DFT results

orthorhombic platinum silicide [No. 62], relaxed using the r2SCAN functional, b the shortest axis and c the longest; HSE06 + Boltzmann transport with a constant mean free path (remark: the same calculation in r2SCAN missed its lab check; the lattice has imaginary phonons at 295 K in one or more functionals; the mean Hall coefficient's sign depends on the scattering that is assumed); ordinary weak-field Hall coefficient at 295 K (negative if electron-like) (field along a): 1.22 ×10⁻¹⁰ m³/C; ordinary weak-field Hall coefficient at 295 K (negative if electron-like) (field along b): -4.34 ×10⁻¹⁰ m³/C; ordinary weak-field Hall coefficient at 295 K (negative if electron-like) (field along c): 0.643 ×10⁻¹⁰ m³/C; ordinary weak-field Hall coefficient at 295 K (negative if electron-like) (averaged over directions): -0.825 ×10⁻¹⁰ m³/C
hexagonal B3ClLa2 [No. 187], geometry optimized at the r²SCAN level; r2SCAN + Boltzmann transport with a constant relaxation time (remark: this method missed its lab check on Hall coefficients for a constant mean free path; the mean Hall coefficient's sign depends on the scattering that is assumed); ordinary weak-field Hall coefficient at 295 K (negative if electron-like) (field along a): 5.71 ×10⁻¹⁰ m³/C; ordinary weak-field Hall coefficient at 295 K (negative if electron-like) (field along c): 31.9 ×10⁻¹⁰ m³/C; ordinary weak-field Hall coefficient at 295 K (negative if electron-like) (averaged over directions): 14.5 ×10⁻¹⁰ m³/C
monoclinic AgMo6Te6 [No. 12], crystal structure from r²SCAN, cell edges b, c, a in order of increasing length; r2SCAN + SOC + Boltzmann transport with a constant mean free path (remark: the same calculation in r2SCAN missed its lab check; without dispersion, so weakly bound layers or chains may lie too far apart; the mean Hall coefficient's sign depends on the scattering that is assumed; so anisotropic that a polycrystal's value can lie far from the mean); ordinary weak-field Hall coefficient at 295 K (negative if electron-like) (averaged over directions): 4.71 ×10⁻¹⁰ m³/C
tetragonal Ag2Si2Sr [No. 139], geometry optimized at the r²SCAN level; r2SCAN + Boltzmann transport with a constant mean free path (remark: this method missed its lab check; a component's sign depends on the scattering that is assumed; the bands' parts of the mean Hall coefficient nearly cancel, so unequal scattering could change even its sign); ordinary weak-field Hall coefficient at 295 K (negative if electron-like) (field along a): -0.694 ×10⁻¹⁰ m³/C; ordinary weak-field Hall coefficient at 295 K (negative if electron-like) (field along c): 0.067 ×10⁻¹⁰ m³/C; ordinary weak-field Hall coefficient at 295 K (negative if electron-like) (averaged over directions): -0.440 ×10⁻¹⁰ m³/C